[r2SCAN meta-GGA] Sr4Bi6O19 (I23), interstitial Na: ΔV_rel(Na_i) = 12.3 Å^3, Δμ_tot of the cell upon incorporation of a single Na atom = 0.00 Bohr magnetons
[r2SCAN meta-GGA] inverse spinel Ga2MgO4 (Imma), Na interstitial defect (Na_i): ΔV_rel(Na_i) = 20.5 Å^3, Δμ_tot of the cell upon incorporation of a single Na atom = 0.00 Bohr magnetons
[r2SCAN meta-GGA] monoclinic tridymite (SiO2) (Cc), interstitial Na: ΔV_rel(Na_i) = 1.3 Å^3, Δμ_tot of the cell upon incorporation of a single Na atom = 0.00 Bohr magnetons
[r2SCAN meta-GGA] Ruddlesden–Popper Ti3Sr4O10, Na interstitial defect (Na_i): ΔV_rel(Na_i) = 8.3 Å^3, Δμ_tot of the cell upon incorporation of a single Na atom = 0.00 Bohr magnetons
[r2SCAN meta-GGA] Fe2RbP2 (I4/mmm), Na interstitial defect (Na_i): ΔV_rel(Na_i) = 28.3 Å^3, Δμ_tot of the cell upon incorporation of a single Na atom = 0.00 Bohr magnetons